First-principles data

## Na₂USe₃ [C2/m]
r²SCAN+rVV10 results
theoretical E_gap: 0.00 eV

## Rb2Ag2TiSe4 [C222]
r²SCAN+rVV10 results
effective mass of electrons: 1.00 m_e

## Sc2GaS4 [Fd-3m]
r²SCAN results
reflectance at 450 nm: 23 %
reflectance at 550 nm: 16 %
reflectance at 633 nm: 12 %
reflectance at 650 nm: 12 %

## Ta4W2Ga3C3 [C2/c]
r²SCAN results
n(Ga 4p) per atom summed over filled states: 2.2
occupied Ga 4p band center relative to the Fermi level: -3.80 eV
n(C 2p) per atom summed over filled states: 3.2
occupied C 2p band center relative to the Fermi level: -5.82 eV

## Ge₂VO₆ [P2₁/c]
r²SCAN+U results
hole mass parallel to the c-axis: 4.6 m_e
mh* (∥ b): 10 m_e

## C14 Laves phase DyMg₂ [P6₃/mmc]
r²SCAN results
formation enthalpy: -0.10 eV per atom

## ZrPSe [Immm]
r²SCAN results
ωp: 1.37 eV
RMS Fermi velocity: 3.50 ×10⁵ m/s
ρλ: 106 ×10⁻¹⁶ Ω m²
minimum unscreened plasma frequency: 0.64 eV
maximum plasma energy ħω_p: 2.07 eV
ρ × λ (best axis): 51.4 ×10⁻¹⁶ Ω m²

## ScCuB₄ [Pbam]
r²SCAN results
n(Sc 3d) per atom summed over filled states: 1.8
occupied Sc 3d band center relative to the Fermi level: -3.32 eV
n(Cu 3d) per atom summed over filled states: 9.5
occupied Cu 3d band center relative to the Fermi level: -4.09 eV
n(B 2p) per atom summed over filled states: 2.6
occupied B 2p band center relative to the Fermi level: -4.59 eV